1. YFe2BSi in I4mm: DFT-LDA magnetic moment 0.6 μB/atom